Within r2SCAN+rVV10, a 2D sheet of PtSe₁₀Sn₂V₂ (Cm) (2-layer slab) (remark: not the ground state; doubtful) is found to have an E_vac − EF of 5.87 eV.
The (1 1 0) face of HfMgNiZn (F4̄3m) (slab thickness = 4.4 Å) was studied in HSE06 hybrid DFT, where its E_vac − EF equals 4.06 eV.
A (110) thin film of InTa₃ (≈7 Å thick, In → Pb substitution at the outermost In sites) was studied in mBEEF, where its E_vac − EF equals 4.61 eV.
A (001) thin film of GaSc₂Sn₃ (ca. 8 Å thick, in the ordered crystal's own setting, outermost Sn sites occupied by Ge) was studied in HSE06 hybrid DFT, where its E_vac − EF equals 4.06 eV.